According to r2SCAN with HSE06 band edges, interstitial Ar in ScAl7N8 (space group Cm) (an ordered alloy) (remark: the carriers may be the host's own; a lower state may be missing; a further charge may be stable) has a lowest stable charge of 0.00 e.

At the HSE06 ΔSCF on r2SCAN+rVV10 geometries level, a Zr atom (bonded to 4 N, and to N of the surface) of intact adsorbed Zr(NMe2)4 on Si(100)-(2×1) slab with one NH2 at the same end of every dimer in a row and one H at the opposite end (coverage 0.85 per nm²) (remark: its lab check passed, but had no case like this; its calibration, in a metal, may not carry over; less sure for a transition metal in a compound) shows a core-level Zr 3d5/2 binding energy (from the vacuum level of the adsorbate-free surface, calibrated to one measured line) of 184.22 eV.

At the LAK on r2SCAN geometries level, the 36 Ga atoms in In-Ga-Zn oxide (amorphous, 2:3:1 metal atomic ratio) (defect-free, quenched sample 6) (remark: such values missed their lab check; a learned potential made the glass) shows a mean size of the quadrupole coupling C_Q of ⁷¹Ga (over all) of 17.5 MHz, a mean size of the quadrupole coupling C_Q of ⁷¹Ga (over the 23 bonded to 4 O) of 18.5 MHz and a mean size of the quadrupole coupling C_Q of ⁷¹Ga (over the 13 bonded to 5 O) of 15.7 MHz.

According to PBEsol ΔSCF on r2SCAN+rVV10 geometries, an N atom (in C6H18N3Si; bonded to 2 C and Si, and to Ru of the surface) of reacted SiH(NMe2)3 (split into C6H18N3Si (on Ru) and H (on Ru)) on bare RuAl (110) substrate (coverage 1.00 per nm²) (remark: not checked against measurements; other products may be lower) has a core-level N 1s binding-energy shift (relative to N bonded to 2 C and Si in gaseous SiH(NMe2)3, after adding the adsorbate-free surface's work function) of -0.16 eV.

At the DD-r2SCAN level, ruthenium substituting for titanium (Ru_Ti) in rutile titanium dioxide (net spin 2 μB at charge 0 and 1 μB at charge -1) (remark: depends on the cell's size; the host also self-traps holes; such values missed their lab check) shows an emission width at 0 K (hole capture at charge -1) of 0.50 eV.

According to DFT-r2SCAN, rhodium diffusing by the vacancy mechanism in ditungsten carbide (space group P-31m) (on W's site, paired with a vacancy of W) (remark: not checked against measurements) has a solute-vacancy binding energy (positive if they attract) of 0.40 eV.

At the r2SCAN on HSE06 geometries level, the germanium-lithium pair (Ge_Al–Li_Al) in w-aluminum nitride (charge +1, spin 1, about C1 symmetry, nucleus: Al with 4 N at 1.87 to 1.90 Å, 4.62 Å from the atom with the most spin) (remark: the ground state is unsure; the isotropic part lacks core polarization) shows an isotropic ²⁷Al hyperfine coupling a of -12.3 MHz and an axial ²⁷Al hyperfine coupling b (A∥ = a + 2b) of 0.38 MHz.

At the optB88-vdW//rev-vdW-DF2 level, the reaction CH3C(CH3)NCCHN* → CH3C(CH2)NCCHN* + H* on Co/Si-terminated CoSi2(110) (remark: the same calculation in rev-vdW-DF2 missed its lab check) shows an activation barrier from the adsorbed reactant of 1.04 eV.